Computed values

Formula  Symmetry  System  observed  Theory  Calculated energy gap [eV]
La3N2S  P-3m1  (11-20) surface, 7.6 Å film  -  hybrid DFT (HSE06)  0.00
Mo2Ru3Ni  P3m1  (11-20) surface, 6.8 Å film  -  hybrid DFT (HSE06)  0.00
CaNiAsN  P4/nmm  (100) surface, 7.3 Å film  -  hybrid DFT (HSE06)  0.00
RbZnAuTe2  Cmme  -  -  hybrid DFT (HSE06)  2.17
ZrTa5Mo6  Immm  (001) surface, 13.6 Å film  -  hybrid DFT (HSE06)  0.00
SrMg4  I4/m  (100) surface, 10.8 Å film  -  hybrid DFT (HSE06)  0.00
Hg2Zn3SeTe4  R3m  (11-20) surface, 4.4 Å film  -  HISS  2.81
Ba2IrPdIn4  Amm2  (010) surface, 11.3 Å film  -  SCAN+rVV10  0.00
Y3Rh2Au3  P-62m  -  -  HISS  0.00
YbPdZn  -  thin (001)-oriented layer, about 8 Å thick, with La for the outermost Yb  -  hybrid DFT (HSE06)  0.00
MgFe6Ge4  -  (0001) film, about 13 Å thick (on the ordered crystal's own axes), with Si for the outermost Ge  -  hybrid DFT (HSE06)  0.00
Ni5Ga6  Immm  (001) surface, 5.9 Å film  -  hybrid DFT (HSE06)  0.00
TaCo4Al3  I4/mmm  (100) surface, 6.1 Å film  -  hybrid DFT (HSE06)  0.00
vanadium monoxide  P4/nmm  (100) surface, 4.2 Å film  -  DFT (r2SCAN)  0.00
CuHfP2  P4/nmm  (101) surface, 9.9 Å film  -  hybrid DFT (HSE06)  0.00
CaZn2GaAl  -  thin (100)-oriented layer, about 10 Å thick ({100} on the underlying tetragonal axes), with Cd for the outermost Al  -  HSEsol  0.00
cadmium diarsenide  Pna2_1  (110) surface, 9.9 Å film  bulk CdAs2 (I4122): band gap 1.0 eV (298 K)  mBEEF  1.34
Ag2ZnSi2  C2/m  -  -  HSE12  0.00
RbK2P  Fm-3m  -  -  DFT (LDA)  0.68
Cd4ZnSSe4  Imm2  -  -  hybrid DFT (HSE06)  1.68
Ba3Au2Ge4  C2/m  (110) surface, 8.3 Å film  -  hybrid DFT (HSE06)  0.00
Co5Pt3Ge4  Pm  -  -  DFT (r2SCAN)  0.00
Rb2TaCl6  Fm-3m  (111) surface, 23.0 Å film  -  DFT (PBEsol)  0.00
Ta4W5  P-3m1  -  -  hybrid DFT (HSE06)  0.00
Ti3FeIr2  P4/mmm  (101) surface, 5.6 Å film  -  BLYP  0.00
Si2Se  Cmcm  sheet, 1 layer  -  hybrid DFT (HSE06)  0.77
Mo2ReSe6  Cm  sheet, 2 layers  -  HSE06+D3(BJ)  0.00
SrPbGeSe4  Ama2  -  -  hybrid DFT (HSE06)  2.24
Hf2Zn  I4/mmm  (100) surface, 11.2 Å film  -  hybrid DFT (HSE06)  0.00
Co4CuSe8  F-43m  -  -  DFT (PBEsol)  0.00
δ-lithium aluminate  -  (110) surface, 8.2 Å film  -  LAK  4.40
Ta3Nb4Rh  -  thin (110)-oriented layer, about 9 Å thick, with Mo for the outermost Nb  -  HISS  0.00